First-principles data

When SnSiO4 in P21 (+3% biaxial strain in the (001) plane) is calculated with r²SCAN+D3(BJ), the calculated band-gap energy is 3.69 eV.

We ran PET-OMat-S (machine-learned potential) on Hf2WTiO8 in Cmm2 (remark: without LO-TO splitting) and found that its highest-frequency Γ mode without LO–TO splitting is 758 cm-1.

We ran GGA-PBEsol on Sn2GeSiO8 in Cmmm (-3% uniaxial strain along [010], other dimensions held) and found that its mean nearest-neighbour (NN) spacing is 1.852 Å, its smallest first-neighbour distance of silicon is 1.780 Å and its maximum distance from Si to its first-shell neighbors is 1.828 Å.

We ran GGA-PBEsol on Sc2GaAlO6 in P-6m2 and found that its formation energy from the elements is -3.09 eV per atom.

We ran GGA-PBE on Li2AgSn in F-43m and found that its mean density of states in a window of roughly ±0.2 eV centred on E_F is 0.257 states/eV per atom and its mean carrier speed at the Fermi energy is 10.33 10⁵ m/s.

We ran LDA+SOC on RuIr3Ni2Si3 in P3m1 and found that its mean density of states in a window of roughly ±0.2 eV centred on E_F is 0.676 states/eV per atom.

We ran PET-OMAD-S+D3(BJ) (machine-learned potential) on YGaAl2N4 in P-42m and found that its mean atomic volume is 12.2 A^3/atom.

When 10H-SiC in P3m1 (at 15 GPa) is calculated with r²SCAN, the (V − V_0)/V_0 is -5.720 %.